Crystal  Symmetry  Theory  Mean distance from the W site to its 8 nearest neighbours [Å]
Zr5W  C2/m  DFT (r2SCAN)  2.863